First-principles data

r2SCAN+rVV10 predicts that the chalcopyrite As2BeGe(101) surface has a surface energy of 1.12 J/m2.
r²SCAN predicts that calcium silver zinc phosphide (Ca3Ag2Zn2P4) [No. 164] has an energy of formation of -0.82 eV/atom.
r²SCAN predicts that a neutral O vacancy in monoclinic BaIrO3 [C2/m] (O-rich) has a defect formation energy of 2.79 eV.
DD-r2SCANH with spin-orbit coupling gives ordered MgTe0.5Se0.5 [No. 160] an excess of the least direct gap over the band gap by DD-r2SCANH of 0.00 eV.
HSE06 predicts that AgMgInSe3 [Cm] has a calculated band gap of 1.21 eV.
r2SCAN+rVV10 predicts that titanium sulfide (TiS3) [No. 11] has a barrier to sliding of 2.63 meV/Å² and a barrier to sliding, at the harder gap if there are two of 2.63 meV/Å².
r²SCAN predicts that cobalt tin boride (Co3SnB) [No. 221] has a net moment of 0.56 μB/atom.
r²SCAN predicts that AsLi2NaO4 [No. 31] has a volume of 11.4 Å³/atom.
r²SCAN predicts that AsCrFeO3Sr2 [No. 129] has a net moment of 0.00 μB/atom.
r2SCAN+rVV10 predicts that ErNO4 [No. 39] has a density of 5.81 g/cm³ and an energy above competing phases of 15 meV/atom.
r²SCAN gives Ag24Mg7TiF48 [P-1] an energy of formation of -2.04 eV/atom.
r2SCAN+rVV10 predicts that zinc phosphide (ZnP) [No. 61] has a net moment of 0.00 μB/atom.